DFT results

compacted amorphous SiO<sub>2</sub>, reaction Si-O + H2O → Si-OH + H-O of one molecule with one Si-O bond, at a typical Si–O–Si linkage of 137°, breaking bond 1.62 Å, target Si bonded to 4 O, leaving O to 2 Si
functional: rev-vdW-DF2 on r²SCAN+rVV10 geometries
remark: barely checked against measurements; the glass is a bond-switching model; other bonds change too; probably about 0.2 eV too low, to judge by coupled cluster on molecules; includes the molecule's move from another atom, where it may react more easily; the attacked bond doesn't fully break
E<sub>a</sub> (from the molecule's lowest state next to the bond): 1.94 eV

Ge(001)-(2×1)-H surface, reaction SiCl2(g) + H* → SiHCl2* (insertion in a surface bond) at a surface Ge atom, surface supercell of 2.56 nm²
functional: ωB97M-V//r²SCAN+rVV10
remark: not checked against measurements
activation barrier from the adsorbed state: 0.85 eV
transition-state energy relative to the separated reactants: 0.27 eV
ΔE‡_rev: 2.28 eV
energetic span of the reaction path (largest rise from any state to a later one): 0.85 eV

clean molybdenum (110) surface, reaction SiMe3(OMe) → C4H11OSi* + H* (by C-H scission; SiMe3(OMe) = methoxytrimethylsilane), supercell area of 1.12 nm²
functional: rev-vdW-DF2//r²SCAN+rVV10
remark: r2SCAN+rVV10 missed its lab check on barriers
E<sub>a</sub> from the adsorbed state: 0.41 eV
transition-state energy relative to the separated reactants: -0.43 eV

amorphous Ta<sub>2</sub>O<sub>5</sub> with 4.7 OH/nm², reaction O-H* + MoO2(acac)2 → O-MoO2(acac)* + Hacac (MoO2(acac)2 = bis(acetylacetonato)dioxomolybdenum), supercell area of 1.27 nm²
functional: ωB97M-V//r²SCAN+rVV10
remark: r2SCAN+rVV10 missed its lab check on barriers; a higher saddle may lie on the way; a lower path may exist; one patch of a glass that a learned potential made; the slab has a lower form
E<sub>a</sub> from the adsorbed state: 0.36 eV
transition-state energy relative to the separated reactants: -1.56 eV

Si0.5Ge0.5(100)-(2×1), with one H on each dimer atom, reaction Si-H* + TiCl4 → Si-TiCl3* + HCl (ligand exchange on a hydrogen-ended surface), 1.22 nm² cell
functional: r²SCAN+rVV10
remark: not checked against measurements; one random arrangement of the alloy
activation barrier from the adsorbed state: 1.53 eV
transition-state energy relative to the separated reactants: 1.13 eV
E<sub>a</sub>,rev (from adsorbed products): 0.26 eV
energetic span of the reaction path, desorption included (largest rise from any state to a later one): 1.53 eV

amorphous SiO_x (x = 1.5) in a supercell of composition Si<sub>44</sub>O<sub>66</sub>, reaction Si-O + HF → Si-F + H-O of one molecule with one Si-O bond, bond with the minimum transition-state energy among those sampled
functional: PBE0-D3(BJ) on r²SCAN+rVV10 geometries
remark: barely checked against measurements; the glass is a bond-switching model; probably about 0.2 eV too low, to judge by coupled cluster on molecules
E<sub>a</sub> (from the molecule's lowest state next to the bond): 0.78 eV

Si(001)-(2×1):H surface, apart from the reacting sites, reaction PH2C(CH3)3(g) → PHC(CH3)3* + H* (dissociative adsorption) at neighbouring atoms of two dimers in one row (bare Si and bare Si), surface supercell of 2.36 nm²
functional: ωB97M-V//r²SCAN+rVV10
remark: r2SCAN+rVV10 missed its lab check on barriers
activation barrier from the adsorbed state: 0.46 eV
transition-state energy relative to the separated reactants: -1.36 eV
ΔE‡_rev: 1.73 eV

amorphous HfO2 with 6.7 OH per nm², reaction AsH3 → AsH2* + H*, 1.19 nm² cell
functional: optB88-vdW//r²SCAN+rVV10
remark: r2SCAN+rVV10 missed its lab check on barriers; one patch of a glass that a learned potential made
E<sub>a</sub> from the adsorbed state: 1.96 eV
transition-state energy relative to the separated reactants: 1.42 eV